DFT results

Task: estimate the ωB97M-V//PBE0-D3(BJ) result for the gas-phase reaction TeBr → Te + Br (remark: spin-orbit coupling is treated only roughly).
Answer: bond dissociation enthalpy at 298 K 210.7 kJ/mol, Gibbs energy of reaction at 298 K and 1 bar 183 kJ/mol, Gibbs energy of reaction at 500 K and 1 bar 164 kJ/mol and Gibbs energy of reaction at 700 K and 1 bar 144 kJ/mol

Task: estimate the r2SCAN+rVV10 result for interstitial W inside the layer in free-standing monolayer 2H-WTe2 (remark: not checked against measurements).
Answer: binding energy of the free neutral atom to the sheet (positive if bound) 5.93 eV

Task: estimate the r2SCAN with spin–orbit coupling result for Ga4La3Cl (I4/mcm, #140) (at the r2SCAN equilibrium geometry).
Answer: product ρλ of resistivity and mean free path (constant mean free path, along a) 39.7 ×10⁻¹⁶ Ω m², product ρλ of resistivity and mean free path (constant mean free path, along c) 28.3 ×10⁻¹⁶ Ω m² and product ρλ of resistivity and mean free path (constant mean free path, from the conductivity's mean over directions) 35.0 ×10⁻¹⁶ Ω m²

Task: estimate the DD-r2SCAN result for Rh on Hf's site in HfZrO4 (Pc) (an ordered alloy, in its lowest form at each charge) (remark: the supercell may bias an open shell's anisotropy; not checked against measurements).
Answer: slope of the formation energy with tensile biaxial strain in the (001) plane (charge +1, Fermi level at the valence band top) -11 meV/% and slope of the formation energy with tensile strain under uniaxial stress along [100] (charge +1, Fermi level at the valence band top) -78 meV/%

Task: estimate the r2SCAN on r2SCAN+rVV10 geometries result for an O atom (in CO; bonded to C) of reacted W(CO)6 (split into C5O5W (on Ru) and CO (on Ru)) on bare Ru(0001) slab (coverage 0.99 × 10¹⁴ cm⁻²) (remark: other products may be lower).
Answer: Bader charge of O (ground state) -1.09 e, Bader charge of O (with the core hole, counting its charge) -0.73 e and adsorbate's gain of Bader electrons with the core hole (which overstates the charge transfer) 0.95

Task: estimate the transition-state theory on rev-vdW-DF2//r2SCAN+rVV10 result for the reaction MoCl5 → MoCl4* + Cl* at a full inhibitor layer of butyltrihydroxysilane (bound by Si(nBu)(OH)3 → SiC4H11O3* + ½ H2; 5.6 per nm²) on clean (100) surface of TiN (1.78 nm² supercell, gas pressure 10 Pa) (remark: not checked against measurements; a surface atom is drawn up, over an unknown barrier; from a constrained structure, not a true saddle; with estimated vibrations).
Answer: log10 of the reaction probability per collision (400 °C) -43.6

Q: What does PBEsol on HSE06 geometries give for an O vacancy (charge +2; 2.1 Å into the amorphous SiO2 from the interface; nearest its centre are Si at 2.1 Å, Si at 2.1 Å and O at 2.2 Å) in a stack of interface model of orthorhombic Hf0.5Zr0.5O2(100) on a-SiO2 (remark: atoms' shifts narrowly missed their lab check; one small model of the interface; the alloy is an ordered stand-in; includes a wider rearrangement of the stack)?
A: The initial-state O 1s binding-energy shift caused by the defect (mean over 2 atoms 4.1 Å from the defect's centre) is 0.40 eV, the initial-state Zr 3d binding-energy shift caused by the defect (one atom 4.2 Å from the defect's centre) is -0.32 eV, the initial-state Hf 4f binding-energy shift caused by the defect (one atom 4.3 Å from the defect's centre) is 0.22 eV and the initial-state O 1s binding-energy shift caused by the defect (one atom 4.3 Å from the defect's centre) is 0.95 eV.

Q: What does r2SCAN with semicore states give for a Ga atom (bonded to 5 O at 1.88 to 1.97 Å) in am-InGaZnO4 (pristine structure from quench run 7) (remark: such values missed their lab check; a learned potential made the glass)?
A: The quadrupole coupling C_Q of ⁷¹Ga is 16.7 MHz.

Q: What does transition-state theory on optB88-vdW//r2SCAN+rVV10 give for tetraisopropoxohafnium adsorbed on a full inhibitor layer of acetic acid (bound by AcOH + OH* → C2H3O2* + H2O; 3.4 per nm²), less one molecule per cell, on amorphous SiO2 with 4.1 OH per nm² (1.45 nm² cell, gas at 10 Pa) (remark: not checked against measurements; one patch of a glass that a learned potential made; the slab has a lower form; with estimated vibrations)?
A: The log10 of the equilibrium fractional coverage by the intact molecule, ignoring reactions (250 °C) is 0.0.

Q: What does LAK on r2SCAN geometries give for an O atom (bonded to 3 In; 3.07 Å from the defect) at an O vacancy (charge 0; the missing O was bonded to 2 In and 1 Ga; nearest metals Ga at 1.8 Å, In at 2.1 Å, In at 2.6 Å, In at 3.1 Å and In at 3.2 Å) in amorphous indium gallium zinc oxide with an atomic ratio of In:Ga:Zn = 10:1:1 (remark: such values missed their lab check; a learned potential made the glass; it may ionize in a larger cell)?
A: The quadrupole coupling C_Q of ¹⁷O is 6.15 MHz.

Q: What does PBE0-D3(BJ)//ωB97X-D3(BJ) give for the gas-phase electron-impact dissociative ionization e + MoFCl2 → MoCl2⁺ + F + 2e (remark: not checked against measurements)?
A: The thermochemical threshold energy at 0 K is 13.75 eV.

Q: What does r2SCAN meta-GGA give for a Ga atom (bonded to 4 O; 3.83 Å from the defect) at interstitial H (charge +1; as a hydroxyl; nearest metals In at 2.6 Å, In at 2.6 Å, Ga at 2.8 Å, In at 2.8 Å and In at 3.2 Å) in amorphous In-Ga oxide (In:Ga = 3:1) (remark: such values missed their lab check; a learned potential made the glass; includes a lasting rearrangement of the glass)?
A: The quadrupole coupling C_Q of ⁷¹Ga is -10.9 MHz and the field-gradient asymmetry η is 0.86.

Task: estimate the RPBE//rev-vdW-DF2 result for the ALD surface step Co(CH3N(CH3)CH2CHN(CH3)CH3)* → Co* + CH3N(CH3)CH2CHN(CH3)CH3* on the Al/Co-terminated CoAl(110) slab (remark: this method puts whole depositions too far uphill; may include the slab's own magnetism; the program warned about an electronic state).
Answer: reaction energy (each species adsorbed separately) 0.48 eV

Q: What does optB88-vdW//rev-vdW-DF2 give for Mo(CH2CHCH2) adsorbed on Mo(110) (remark: the same calculation in rev-vdW-DF2 missed its lab check)?
A: The formation energy (against Mo(s), CH4(g) and H2(g)) is 2.41 eV.

Q: What does PBEsol on r2SCAN geometries give for Ag migration by the interstitial mechanism in TiB2 (P6/mmm) (remark: not checked against measurements; may not be converged with the cell's size)?
A: The solution energy at the highest saddle (against bulk Ag) is 13.70 eV.

Task: estimate the r2SCAN+rVV10 result for (cyclopentadienyl)tris(dimethylamido)hafnium adsorbed on a full inhibitor layer of trimethoxy(phenyl)silane (bound by SiPh(OMe)3 → SiC9H13O3* + ½ H2; 1.3 per nm²), less one molecule per cell, on W(110) (clean surface) (cell footprint 1.48 nm²) (remark: not checked against measurements).
Answer: molecular adsorption energy (negative if bound) -1.80 eV